We ran r2SCAN meta-GGA on spinel Y$_2$MgSe$_4$ and found that its largest eigenvalue of κ$_{lat}$ (r2SCAN, phonon BTE, T = 300 K) is 5.96 W/(m K).
We ran r²SCAN+DMFT at 600 K on Ca$_2$VO$_4$ (space group I4/mmm, No. 139) (double counting: following, kelvin: 600) and found that its magnetic-ion contribution to the states at the poorer edge of the DMFT gap (0 if there is no gap or a wide band sets it) is 0.00 %.
We ran Meep, on r²SCAN+rVV10 with the gap of HSE06 on GeSb$_4$Se$_7$ (space group P$\bar{3}$m1, No. 164) (gap: HSE06, wavelength: 193, period: 100, width: 30, height: 150) and found that its wire-grid extinction ratio (ER) at λ = 193 nm is 7.9 dB and its TM transmittance of the wire-grid polarizer at 193 nm is 22 %.
We ran HSE06 hybrid DFT on rhombohedral alite (tricalcium silicate) and found that its computed VBM–CBM gap is 4.82 eV.